Calculated properties

When titanium-doped HfO₂ in the polar Pca2_1 phase, Ti on 6.25% of cation sites (0% biaxial strain relative to the polar phase's (001) plane, lowest-energy orientation for this phase, one Hf₃₀Ti₂O₆₄ SQS cell) is calculated with r²SCAN+rVV10, the average QTAIM atomic charge of Ti is 2.36 e, the average QTAIM atomic charge of Hf is 2.73 e and the average QTAIM atomic charge of O is -1.35 e.

We ran B2GP-PLYP-D3(BJ)//ωB97X-D3(BJ) on gaseous CoCl2(thf) (name: dichloro(tetrahydrofuran)cobalt) (remark: not checked against measurements) and found that its vertical ionization energy is 9.42 eV, its adiabatic ionisation energy is 8.90 eV, its electron affinity at the fixed neutral geometry is 1.48 eV, its adiabatic electron affinity (optimised anion fragmented but still loosely held together) is 1.96 eV and its vertical detachment energy of the anion (weakly bound fragments) is 3.14 eV.

When the band of the bend of OH bonded to Al (mixed with the Al-O stretch of OH bonded to Al; one mode per cell) at the reacting site after the step O-H* + SiMe3(NMe2) → O-SiMe3* + HNMe2 on OH/H-terminated AlN(101̄0) (one OH on each surface Al, one H on each surface N) (cell covering 0.9 square nanometres) is calculated with r²SCAN+rVV10 (remark: the product may have lower forms), the ω_harm is 726 cm^-1.

We ran PBEsol ΔSCF on HSE06 geometries on an O atom (bonded to 1 H at 0.98 Å and 2 In at 2.15 to 2.18 Å; bonded to the added H; 5.6 Å into the amorphous In2O3 from the interface) at Al on In's site with added H (charge +3; 4.1 Å into the amorphous In2O3 from the interface) in a stack of a-HfO₂/a-In₂O₃ stack (remark: atoms' shifts narrowly missed their lab check; one small model of the interface; includes a wider rearrangement of the stack) and found that its O 1s core-electron binding energy shift (ΔCEBE), zeroed at the interior average of the amorphous In₂O₃ film without the defect is 1.89 eV, its initial-state contribution to the O 1s core-level shift relative to the mean line position inside defect-free amorphous In₂O₃ is 1.15 eV and its core-hole relaxation contribution to the O 1s chemical shift vs. the defect-free a-In₂O₃ interior average is 0.74 eV.

When a C-on-Al substitution next to a Zr-on-Al substitution in corundum (alumina) (charge +1, spin 1/2, about C3 symmetry, nucleus: Al with 6 O at 1.82 to 2.14 Å, 3.19 Å from the atom with the most spin, mean of 3 alike) is calculated with r²SCAN on HSE06 geometries (remark: this charge is never the stable one), the ²⁷Al C_Q is 5.07 MHz and the integrated spin magnetization in the atom's Voronoi volume is 0.006 electrons.

We ran HSE06 on r²SCAN geometries on an O atom (bonded to 1 In, 2 Ga and 1 Zn; 2.81 Å from the defect) at an O vacancy holding one H (charge -1; as H on metal; the missing O was bonded to 1 In, 1 Ga and 1 Zn; nearest metals Ga at 1.7 Å, Zn at 1.7 Å, In at 2.4 Å, Ga at 2.6 Å and In at 2.9 Å) in amorphous form of InGaZnO₄ (remark: such values missed their lab check; a learned potential made the glass; it may ionize in a larger cell; metals trap two of the electrons, and in HSE06 such forms are almost never as stable as charge +1; the sign means little, as η is near 1) and found that its electric quadrupole coupling constant C_Q of the O-17 nucleus is 3.48 MHz.

We ran r²SCAN+rVV10 on a surface Pd atom (bonded to 9 Pd, and to Cl of the adsorbate; level with the adsorbate-free surface's top heavy atom; one of 2 alike) beside reacted HCl (split into Cl (on Pd) and H (on Pd)) on uncovered (111) face of palladium (surface coverage 0.95 nm⁻²) (remark: other products may be lower) and found that its smallest bonded Pd–Pd distance is 2.69 Å, its d_max(Pd–Pd) is 2.90 Å and its d(Pd–Cl_ads) is 2.42 Å.

When a bilayer of GaSe-type GaInSe2 (Se-In-Ga-Se from the bottom) on SnSe2 in AbC AbbA stacking (stacking notation starts at the bottom, capitals mark anions, common in-plane lattice imposed on the layers) is calculated with rev-vdW-DF2 with spin-orbit coupling (remark: not checked against measurements), the valence band edge vs. the vacuum level above the top surface (at 0.25 of the way along Γ→K) is -5.754 eV, the VBM weight on layer 1 from the bottom is 31 %, the VBM weight on layer 2 from the bottom is 69 %, the E_CBM(M) − E_vac (top side) is -5.178 eV, the share of the CBM partial charge density in layer 1 from the bottom is 95 % and the share of the CBM partial charge density in layer 2 from the bottom is 5 %.

When the reaction HCl(g) → Cl(surface) + 1/2 H2(g) on initially adsorbate-free β-Si₃N₄(0001) surface in a rearranged configuration, carrying adsorbed Cl at 9.3/nm² (simulation cell with a 1.50 nm² cross-section parallel to the surface) is calculated with rev-vdW-DF2//r²SCAN+rVV10 (remark: not checked against measurements; a rebuilt layer, which a real surface needn't reach; its edge-sharing tetrahedra may be unusually reactive), the mean differential reaction energy over the range from zero to this coverage is -0.73 eV.

When 5L MoSe₂ (AbA BcB AbA BcB CaC) (stacking listed bottom to top, anions in uppercase) is calculated with r²SCAN+rVV10 (remark: not checked against measurements), the valence band maximum at the Γ point with respect to the top-surface vacuum level is -5.290 eV, the VBM weight on layer 1 from the bottom is 4 %, the VBM weight on layer 2 from the bottom is 20 %, the VBM weight on layer 3 from the bottom is 32 %, the VBM weight on layer 4 from the bottom is 33 % and the VBM weight on layer 5 from the bottom is 11 %.

We ran PBE0-D3(BJ)/SMD//B3LYP-D4 on H₃PO₄-mediated hydrolytic scission of the Si–O bond in aqueous Si(OH)₃-OSn(OH)₃ (a molecular model of tin silicate) (explicit solvation by 3 further H2O, 1 mol dm⁻³ etchant, associative mechanism as an alternative to the lowest route found) (remark: this method missed its lab check; the metal has fewer neighbors than in many solids, so may react far more easily than its film; the metal may hold too few waters; forms with a further bridge, which can be much lower, were left out) and found that its Gibbs free energy barrier at 25 °C (largest rise from the reactants or any preceding minimum) is 68.7 kJ/mol.

We ran rev-vdW-DF2//r²SCAN+rVV10 on the ligand transfer F* + AlCl(CH3)2 → CH3* + AlFCl(CH3), which hands CH3 to a top La atom (originally bonded to 9 F; already with 1 CH3 in place of as many F) on LaF3(0001) (1.33 nm² cell) (remark: not checked against measurements; the ligand ends on another atom) and found that its ΔE_rxn (separated reactants → separated products) is 0.97 eV and its desorption energy of the volatile product is 1.00 eV.

We ran HISS on a Mn-on-Ti substitution in rutile (titanium dioxide) (net magnetization 4 μB (q = +1), 3 μB (q = 0)) (remark: the same atoms are lower as another defect; depends on the cell's size; from an extrapolated curve; such values missed their lab check) and found that its relaxation energy in charge state +1, from the equilibrium geometry of charge state 0 is 1.38 eV and its Huang–Rhys factor S for relaxation in charge state +1 from the geometry of charge state 0 is 34.

We ran r2SCAN on ZrAl₃ (zirconium trialuminide) (space group I4/mmm) (DO₂₃, (001) plane sheared in [010], with full relaxation of the other stresses) and found that its ΔV/V_0 at shear strain γ = 21% is 3.9 %, its ΔV/V_0 at shear strain γ = 23.4% is 4.7 %, its ΔV/V_0 at shear strain γ = 24.5% is 5.3 % and its ΔV/V_0 at shear strain γ = 24.9% is 5.5 %.

We ran PBEsol on r²SCAN geometries on Ge interstitial migration in Ti₅Si₃ (pentatitanium trisilicide) (space group P6₃/mcm) (remark: not checked against measurements) and found that its migration barrier E_m (∥ [001]) is 2.47 eV, its upper bound on the 3D migration barrier is 5.11 eV, its dissolution energy of Ge at the rate-limiting saddle point (reference: bulk germanium) is 2.11 eV, its ΔE (true interstitial − most stable form, on a host atom's site) is 0.06 eV and its activation energy for migration as a true interstitial, with no stop on a host atom's site is 2.41 eV.

When As replacing Ga near the interface between a HfO₂ overlayer and GaAs(110) (at 1.1 Å into GaAs off interface 2, the GaAs (110) lower face bordering HfO₂, with bonds to 3 As and 1 O) is calculated with HSE06 (remark: one site in one model; the defect moves or rebonds away from this site), the total spin moment in charge state -2 is 0.00 μ_B, the nearest-neighbour distance of the As atom (As–As), q = -2 is 2.461 Å and the q_IAO(As), charge state -2 is 0.16 e.

When Sn at the Σ3 symmetric tilt GB (coherent twin, plane (112), axis [11̄0]) in bcc W (solute coverage 1.36 atoms/nm²) is calculated with r2SCAN (remark: this method missed its lab check), the lowest segregation energy E_seg,min with respect to the most stable solute site in bulk W (negative if bound) is -0.46 eV.

We ran PBEsol on diffusion of the pair of substitutional Ti and a vacancy on Al sites in bulk Al3Sc (remark: the same calculation in r2SCAN missed its lab check; not relaxed in its magnetic state) and found that its barrier to migration is 1.09 eV.

We ran PBEsol ΔSCF on HSE06 geometries on an added O atom (bonded to 2 Si at 1.62 to 1.64 Å with an angle of 155°; 0.9 Å into the Si from the interface) at a regular Si-Si bond with added O (charge 0; 1.1 Å into the Si from the interface) in a stack of (001) silicon with a nitrided SiO₂ dielectric (remark: atoms' shifts narrowly missed their lab check; one small model of the interface; includes this model's interface dipole) and found that its O 1s core-electron binding energy shift (ΔCEBE), zeroed at the interior average of the amorphous SiO₂ film without the defect is -1.38 eV, its initial-state contribution to the O 1s core-level shift relative to the mean line position inside defect-free amorphous SiO₂ is -0.11 eV and its core-hole relaxation contribution to the O 1s chemical shift vs. the defect-free a-SiO₂ interior average is -1.27 eV.

We ran r²SCAN with HSE06 band edges on a Cr-on-Zn substitution in MgSe₈Zn₇ (space group F4̄3m) (at the 4b lattice site of an ordered alloy, with 4 selenium neighbours averaging 2.47 Å from the site, atoms exchanged with the pure elemental phases) (remark: not checked against measurements) and found that its formation energy for E_F in the middle of the band gap is 1.09 eV and its stable charge state q at midgap E_F is 0.00 e.

We ran HSE06 on near-interface O interstitial in Al₂O₃/Ge(001) (1.5 Å into the Ge from interface 2, the lower (001) face of Ge against Al2O3, bonded to 2 Ge at charge 0, bonded to 1 Al + 2 Ge at charge -2) (remark: one site in one model) and found that its total spin moment in charge state -1 is 1 μ_B, its shortest interatomic distance from the O atom to a bonded neighbour, Ge, charge state -1 is 1.822 Å, its q_IAO(O), charge state -1 is -0.81 e and its largest local magnetic moment by Hirshfeld analysis, on Ge, charge state -1 is 0.36 μ_B.

When heavily germanium-doped AlSb (F-43m, 1.1×10²¹ dopant atoms/cm³ on 6.25% of the aluminum sites) (periodically arranged neutral impurities, cell dimensions from r2SCAN+rVV10 for the undoped crystal, no spin-orbit interaction) is calculated with r2SCAN (remark: not checked against measurements; the conduction band edge is ill-defined), the minority-spin energy shift of the lowest split CBM component (doped minus undoped) is -0.375 eV, the spectral wt. (lowest CB-edge sublevel, minority spin) is 25 %, the doping-induced conduction-band-edge shift ΔE_c for the second-lowest split component (minority spin) is 0.052 eV and the share of the conduction-band-edge spectral weight in its second-lowest split component (minority spin) is 73 %.

When a Bi-on-Ga substitution in beta-gallium oxide (neutral defects on octahedrally coordinated Ga sites at 1×10²⁰ cm⁻³) is calculated with PBEsol (partly with r²SCAN force constants) + T-matrix and Boltzmann transport (remark: the same calculation in r2SCAN missed its lab check), the mode-averaged phonon scattering rate at 1.5 THz due solely to defect-induced mass disorder is 3.5 ns⁻¹, the mode-averaged phonon scattering rate at 2 THz due solely to defect-induced mass disorder is 25 ns⁻¹, the mode-averaged phonon scattering rate at 3 THz due solely to defect-induced mass disorder is 90 ns⁻¹, the mode-averaged phonon scattering rate at 4 THz due solely to defect-induced mass disorder is 47 ns⁻¹ and the mode-averaged phonon scattering rate at 6 THz due solely to defect-induced mass disorder is 25 ns⁻¹.

When an O atom (bonded to 1 In and 3 Zn; 2.88 Å from the defect) at interstitial H (charge +1; as a hydroxyl; nearest metals Zn at 2.3 Å, Zn at 2.5 Å, In at 2.7 Å, In at 2.7 Å and In at 2.7 Å) in In-Zn-O in the amorphous phase (In:Zn at. ratio 1:2) is calculated with HSE06 on r²SCAN geometries (remark: such values missed their lab check; a learned potential made the glass), the electric quadrupole coupling constant C_Q of the O-17 nucleus is 2.54 MHz.

We ran harmonic transition-state theory on RPBE//rev-vdW-DF2 on CH₃CH₂I* dissociation to CH₂CH₂I* + H* on CH₂CHCH₂/Ir(111) with 2.9 CH₂CHCH₂ species/nm² (1.03 nm² of surface per periodic cell) (remark: the layer rearranges into a higher form than its reference, and a lower one may exist; any barrier to entering the layer is left out; further bonds break past the saddle) and found that its log10 of the probability of reaction per impinging gas molecule at 300 °C, provided the layer does not block it is -17.0.

We ran r2SCAN on Au on Si's site next to interstitial H in diamond cubic Si (space group Fd-3m) (in its lowest form at each charge) (remark: the spin is unsure) and found that its (+1/0) donor level above the valence band is 0.08 eV, its pressure dependence of the (+1/0) level above E_V, d(E_T − E_V)/dP is -1 meV/GPa and its pressure coefficient of the energy separation from the (+1/0) level up to the CBM is -16 meV/GPa.

We ran r²SCAN+rVV10 on rescaled r²SCAN geometries on a P interstitial defect in Ta (tantalum) (space group Im3̄m) (most favorable site, P 6-fold coordinated to Ta, μ_P referenced to PH₃ consumed and H₂ formed) (remark: not checked against measurements) and found that its solution energy without ZPE correction is -0.01 eV and its energy of dissolution (r2SCAN ZPVE included) is -0.16 eV.

We ran PBE0-D3(BJ)/SMD//B3LYP-D4 on the aqueous cleavage of the Ti-O bond of Ti(OH)3-OTi(OH)3 (a cluster model of TiO2) by acetic acid (3 further explicit waters, etchant at 1 mol/L, a path on which the metal first binds the new group) (remark: this method missed its lab check; includes the metal's uptake of water; the metal may hold too few waters; forms with a further bridge, which can be much lower, were left out) and found that its Gibbs free energy of the reactant complex relative to the separated reactants at 25 °C is 5.7 kJ/mol, its ΔG_TS1 relative to the sum of the isolated reactants (Ti–O bond making, T = 25 °C) is 21.0 kJ/mol, its free energy of intermediate 1 (bond not yet cleaved, new ligand other than water bound to the metal) at 25 °C with respect to the separated reactants is -5.1 kJ/mol, its ΔG of TS2 vs. separated reactants (H transfer, 25 °C) is 6.9 kJ/mol, its Gibbs free energy change at 25 °C from the separated reactants to the second intermediate, with the bond intact and a new non-water ligand on the metal center is 13.3 kJ/mol and its G(product complex) − G(separated reactants) at 25 °C is 39.5 kJ/mol.

When titanium-doped HfO₂ in the polar Pca2_1 phase, Ti on 12.5% of cation sites ((111) film with ε_xx = ε_yy = -2% in the film plane, one Hf₂₈Ti₄O₆₄ SQS supercell, all polar units switched together via the tetragonal phase) is calculated with r2SCAN (remark: the same calculation in r2SCAN+rVV10 missed its lab check; the tetragonal structure is distorted; real films switch at far lower fields), the homogeneous-switching coercive field from the path's steepest slope, forward is 8.7 MV/cm and the theoretical intrinsic coercivity from the steepest slope of the polarization-reversal path, backward is 27.1 MV/cm.

We ran DLPNO-CCSD(T)/CBS//B3LYP-D4 plus ωB97M-V/SMD solvation on Si-Si bond cleavage in SiF₃-SiH₂OH (a cluster model of silicon) by F⁻ in aqueous solution (extra explicit waters: 3, etchant: 1 M, mechanism: associative) (remark: this method missed its lab check) and found that its Gibbs free energy of the reactant complex relative to the separated reactants at 25 °C is 8.4 kJ/mol, its ΔG_TS1 relative to the sum of the isolated reactants (Si–F bond making, T = 25 °C) is 9.2 kJ/mol, its Gibbs free energy at 25 °C of adduct intermediate Int1 referenced to the infinitely separated reactants is -26.0 kJ/mol, its Gibbs energy of the second transition state relative to the separated reactants (Si-O forms, Si-Si breaks and H transfer, 25 °C) is 65.1 kJ/mol, its free energy of intermediate 2, with the bond cleaved and a new group on the centre, relative to the isolated reactants at 25 °C is 29.9 kJ/mol and its free energy of the third transition state (4 hydrogen transfers) relative to the isolated reactants at 25 °C is 44.8 kJ/mol.

We ran r²SCAN+rVV10 on the reaction Si-O + H2S → Si-SH + H-O of one molecule with one Si-O bond in low-k organosilicate glass (SiCOH) with a 1:1 CH3:Si ratio (Si₂₂C₂₂O₃₃H₆₆ supercell) (transition structure for one 1.61 Å bond taken as typical, between an attacked Si with 3 O and 1 C nearest neighbours and a leaving O with 2 Si at 149° to the bond) (remark: the glass is a bond-switching model; a higher saddle may lie on the way) and found that its q_Bader(attacked Si) is 2.99 e, its Bader effective charge of the departing O atom is -1.50 e, its net atomic charge of the molecule's S from Bader analysis is -0.58 e and its QTAIM charge of the transferred H atom is 0.65 e.

We ran r²SCAN+rVV10//rev-vdW-DF2 on an overlayer of F adatoms on the Al/Cu-terminated θ-phase CuAl₂(101) surface (1.41 nm² of surface per periodic cell) (remark: not checked against measurements; the surface itself rearranges; at best metastable in rev-vdW-DF2; may be far too high, as forms that rebuild the surface were set aside) and found that its adsorbate formation energy averaged over the layer, 12.8 nm⁻², with the chemical potential set by F₂(g) is -4.48 eV.